Computed values

LiTlMg2Te3 in P3m1, No. 156 was studied in at 0 K, r2SCAN+rVV10, where its largest linear electro-optic coefficient at constant strain equals 7.45 pm/V, its clamped (n³r)_max equals 104.1 pm/V and its maximum clamped EO figure of merit n³r/ε_r (ε_r in the field direction) equals 10.44 pm/V.
Within at 0 K, r2SCAN+rVV10, LiInSnSe4 in I-4, No. 82 is found to have a largest linear electro-optic coefficient at constant strain of 5.77 pm/V, a largest n³r at constant strain of 85.1 pm/V and a clamped (n³r/ε)_max with ε along the field of 9.76 pm/V.
Within at 0 K, r2SCAN, NaBiP2S6 in P2_1, No. 4 is found to have a largest linear electro-optic coefficient at constant strain of 16.69 pm/V, a clamped (n³r)_max of 293.0 pm/V and a maximum clamped EO figure of merit n³r/ε_r (ε_r in the field direction) of 8.21 pm/V.
CsWO3(IO3) in Pna21 was studied in at 0 K, r2SCAN, where its largest linear electro-optic coefficient at constant strain equals 23.25 pm/V, its largest n³r at constant strain equals 174.3 pm/V and its clamped (n³r/ε)_max with ε along the field equals 7.69 pm/V.
Within at 0 K, r2SCAN, NaAgTa2O6 in R3, No. 146 is found to have a largest linear electro-optic coefficient at constant strain of 86.01 pm/V, a clamped (n³r)_max of 1024.7 pm/V and a maximum clamped EO figure of merit n³r/ε_r (ε_r in the field direction) of 4.93 pm/V.
Within at 0 K, the Pockels tensor, Cs2BrClF2 in R-3m, No. 166 is found to have a largest linear electro-optic coefficient at constant strain of 0.00 pm/V, a clamped (n³r/ε)_max with ε along the field of 0.00 pm/V and a largest n³r at constant strain of 0.00 pm/V.
Within at 0 K, r2SCAN, Li2CaGeO4 in I-42m, No. 121 is found to have a largest linear electro-optic coefficient at constant strain of 1.25 pm/V, a clamped (n³r)_max of 6.9 pm/V and a maximum clamped EO figure of merit n³r/ε_r (ε_r in the field direction) of 0.57 pm/V.
Within at 0 K, r2SCAN, Ba3Ga2O5Cl2 in I2_13, No. 199 is found to have a largest linear electro-optic coefficient at constant strain of 0.39 pm/V, a clamped (n³r)_max of 2.2 pm/V and a maximum clamped EO figure of merit n³r/ε_r (ε_r in the field direction) of 0.16 pm/V.
NaTiO(PO4) in Cc, No. 9 was studied in at 0 K, PBEsol, where its largest linear electro-optic coefficient at constant strain equals 60.79 pm/V, its largest n³r at constant strain equals 645.8 pm/V and its maximum clamped EO figure of merit n³r/ε_r (ε_r in the field direction) equals 19.16 pm/V.
Within at 0 K, the Pockels tensor, NaLi2TaO4 in C2/m, No. 12 is found to have a largest linear electro-optic coefficient at constant strain of 0.00 pm/V, a maximum clamped EO figure of merit n³r/ε_r (ε_r in the field direction) of 0.00 pm/V and a clamped (n³r)_max of 0.0 pm/V.
Within at 0 K, r2SCAN+rVV10, Ba2CdI3Br3 in P31m is found to have a largest linear electro-optic coefficient at constant strain of 3.78 pm/V, a clamped (n³r)_max of 35.5 pm/V and a maximum clamped EO figure of merit n³r/ε_r (ε_r in the field direction) of 2.64 pm/V.
Within at 0 K, r2SCAN, RbSr(CO3)F in P-6m2, No. 187 is found to have a largest linear electro-optic coefficient at constant strain of 3.26 pm/V, a clamped (n³r)_max of 12.2 pm/V and a maximum clamped EO figure of merit n³r/ε_r (ε_r in the field direction) of 1.60 pm/V.
KTaSiO5 in P41 was studied in at 0 K, r2SCAN, where its largest linear electro-optic coefficient at constant strain equals 5.27 pm/V, its maximum clamped EO figure of merit n³r/ε_r (ε_r in the field direction) equals 1.76 pm/V and its clamped (n³r)_max equals 31.6 pm/V.
ThHf(CN2)N2 in P3m1 was studied in at 0 K, r2SCAN, where its largest linear electro-optic coefficient at constant strain equals 11.06 pm/V, its clamped (n³r)_max equals 151.0 pm/V and its maximum clamped EO figure of merit n³r/ε_r (ε_r in the field direction) equals 6.77 pm/V.
Within at 0 K, r2SCAN, CsCd(NO2)3 in R3, No. 146 is found to have a largest linear electro-optic coefficient at constant strain of 2.88 pm/V, a clamped (n³r/ε)_max with ε along the field of 2.48 pm/V and a largest n³r at constant strain of 13.9 pm/V.
Within at 0 K, r2SCAN, Li2GaAlTe4 in I-4, No. 82 is found to have a largest linear electro-optic coefficient at constant strain of 4.29 pm/V, a largest n³r at constant strain of 64.3 pm/V and a clamped (n³r/ε)_max with ε along the field of 7.70 pm/V.
Ba2GaH6(BH4) in R3m was studied in at 0 K, PBE, where its largest linear electro-optic coefficient at constant strain equals 3.56 pm/V, its largest n³r at constant strain equals 38.6 pm/V and its maximum clamped EO figure of merit n³r/ε_r (ε_r in the field direction) equals 1.82 pm/V.
Mo3O6(BO3)2 in P31m, No. 157 was studied in at 0 K, r2SCAN, where its largest linear electro-optic coefficient at constant strain equals 9.98 pm/V, its largest n³r at constant strain equals 82.2 pm/V and its clamped (n³r/ε)_max with ε along the field equals 8.97 pm/V.
Within at 0 K, r2SCAN+rVV10, PbTeO3 in P4_1, No. 76 is found to have a largest linear electro-optic coefficient at constant strain of 2.25 pm/V, a largest n³r at constant strain of 25.1 pm/V and a clamped (n³r/ε)_max with ε along the field of 1.01 pm/V.
half-Heusler LiMgP in F-43m was studied in at 0 K, r2SCAN, where its largest linear electro-optic coefficient at constant strain equals 1.43 pm/V, its largest n³r at constant strain equals 22.0 pm/V and its clamped (n³r/ε)_max with ε along the field equals 2.05 pm/V.
Cs3(CO3)F in R-3c was studied in at 0 K, the Pockels tensor, where its largest linear electro-optic coefficient at constant strain equals 0.00 pm/V, its maximum clamped EO figure of merit n³r/ε_r (ε_r in the field direction) equals 0.00 pm/V and its clamped (n³r)_max equals 0.0 pm/V.
Within at 0 K, r2SCAN+rVV10, LiLaGeSe4 in Ama2 is found to have a largest linear electro-optic coefficient at constant strain of 5.62 pm/V, a clamped (n³r)_max of 97.7 pm/V and a maximum clamped EO figure of merit n³r/ε_r (ε_r in the field direction) of 7.40 pm/V.
Within at 0 K, r2SCAN, Li4Cd3ZnP4 in I-42m, No. 121 is found to have a largest linear electro-optic coefficient at constant strain of 7.04 pm/V, a largest n³r at constant strain of 194.9 pm/V and a clamped (n³r/ε)_max with ε along the field of 11.97 pm/V.
Within at 0 K, r2SCAN, Li2TiTeO6 in Pnn2, No. 34 is found to have a largest linear electro-optic coefficient at constant strain of 6.24 pm/V, a largest n³r at constant strain of 59.9 pm/V and a clamped (n³r/ε)_max with ε along the field of 2.77 pm/V.